First-principles data

CrO in R3̄m, No. 166 | HSE06 hybrid DFT | volume: 11.4 Å³/atom
Mg₃MnO₄ in Pmmn, No. 59 | r2SCAN+rVV10 | magnetic moment: 0.00 μB/atom
BaSrHg2O4 in C2/m | HSEsol | formation energy: -1.72 eV/atom
CF₆OS₂ in P1, No. 1 | r2SCAN+D3 | formation energy: -1.50 eV/atom
CsClO3 in R3m | r2SCAN+rVV10 | calculated band gap: 5.67 eV
NaLiSiO3 in Pna21 | r2SCAN meta-GGA | calculated least direct gap: 5.41 eV
Bi₅Se₁₂Y₃ in Pm, No. 6 | HSE06 hybrid DFT | calculated least direct gap: 1.71 eV
Cu₂FeTi₂ in I4/mmm, No. 139 | DFT (PBEsol) (remark: the magnetic order is undecided) | magnetic moment: 0.06 μB/atom